With RPBE ΔSCF on r2SCAN+rVV10 geometries, we obtain for an F atom (bonded to Ti of the surface) of adsorbed atomic F on bare, unpassivated (001) surface of the C54 polymorph of TiSi2 (at a coverage of 0.64/nm²) (remark: not checked against measurements; the thin slab distorts; the surface is metastable, as it has a lower form) a core-level F 1s binding-energy shift (relative to F bonded to H in gaseous HF, after adding the adsorbate-free surface's work function) of -6.90 eV.
Calculations on an F atom (in C5HF6O2; bonded to C; F-C 1.34 Å; one of 3 alike) of reacted hexafluoroacetylacetone (enol) (split into C5HF6O2 (on Hf) and H (on O)) on bare monoclinic HfO2(-111) (coverage 0.76 per nm²) with HSE06 ΔSCF on r2SCAN+rVV10 geometries (remark: not checked against measurements; other products may be lower) yield a core-level F 1s binding-energy shift (relative to F bonded to C in gaseous Hhfac, 1.34 Å from its heavy neighbour) of -0.93 eV.
With r2SCAN ΔSCF on r2SCAN+rVV10 geometries, we obtain for an F atom (bonded to Al of the surface; F-surface Al 1.66 Å) of reacted MoF6 (split into F4Mo (on Al and O) and 2 × F (on Al)) on clean (0001)-oriented α-Al2O3 surface (at a coverage of 0.73/nm²) (remark: not checked against measurements; other products may be lower) a core-level F 1s binding-energy shift (relative to F bonded to Mo in gaseous MoF6) of -4.25 eV, an initial-state part of the F 1s shift (relative to F bonded to Mo in gaseous MoF6) of -4.52 eV and a final-state (screening) part of the F 1s shift (relative to F bonded to Mo in gaseous MoF6) of 0.27 eV.
With HSE06 ΔSCF on r2SCAN+rVV10 geometries, we obtain for an F atom (in C2F3O2; bonded to C; one of 3 alike) of the adsorbed product of the step OH* + CF3COOH → O2CCF3* + H2O on SiO2(101) (α-cristobalite, single SiOH: 4.9 nm⁻²) (at a coverage of 0.61/nm²) (remark: not checked against measurements; the product may have lower forms) a core-level F 1s binding-energy shift (relative to F bonded to C in gaseous CF3COOH) of -0.48 eV.
Calculations on an F atom (in F2N; bonded to N, and to Ti of the surface) of reacted NF3 (split into F2N (on Ti) and F (on Ti)) on O-terminated TiN(111) (1 ML of O on the sites of the next N layer, with H on one third of the O atoms) (at a coverage of 1.08/nm²) with RPBE ΔSCF on r2SCAN+rVV10 geometries (remark: not checked against measurements; an idealized termination; other products may be lower) yield a core-level F 1s binding-energy shift (relative to F bonded to N in gaseous NF3, after adding the adsorbate-free surface's work function) of -5.69 eV.
With HSE06 ΔSCF on r2SCAN geometries, we obtain for the complex formed by a C-for-O substitution and a F-for-O substitution in bixbyite In2O3 in Ia-3 (charge -1, atom: F with 4 In at 2.20 to 2.66 Å and 2 O at 2.62 to 2.73 Å, part of the defect) (remark: such values missed their lab check, which had only other elements) a core-level F 1s binding-energy shift (relative to F on O's site at charge +1) of -1.27 eV.
Calculations on an F atom (in C5HF6O2; bonded to C; one of 6 alike) of reacted hexafluoroacetylacetone (enol) (split into C5HF6O2 (on Zr) and H (on O)) on bare monoclinic ZrO2(-111) (coverage 0.75 per nm²) with HSE06 ΔSCF on r2SCAN+rVV10 geometries (remark: not checked against measurements; other products may be lower) yield a core-level F 1s binding-energy shift (relative to F bonded to C in gaseous Hhfac, 1.34 Å from its heavy neighbour) of -1.34 eV.
With PBEsol ΔSCF on r2SCAN+rVV10 geometries, we obtain for an F atom (bonded to Mo, and to Ru of the surface; F-Mo 2.10 Å, F-surface Ru 2.19 Å; one of 2 alike) of intact adsorbed MoF6 on bare (0001)-oriented ruthenium surface (at a coverage of 0.99/nm²) (remark: not checked against measurements; at best metastable, as a reacted form is lower) a core-level F 1s binding-energy shift (relative to F bonded to Mo in gaseous MoF6, after adding the adsorbate-free surface's work function) of -4.54 eV.